Calculated properties

SrS2 (I4/mcm), N on S's site by r2SCAN with HSE06 band edges -> zero phonon line (electron capture at charge 0) 1.30 eV, relaxation energy (electron capture at charge 0) 0.63 eV, mean phonon energy (electron capture at charge 0) 45 meV, lower bound on the Huang Rhys factor (electron capture at charge 0) 13.8, classical barrier to nonradiative capture (electron capture at charge 0) 0.18 eV, emission peak if radiative (electron capture at charge 0) 0.67 eV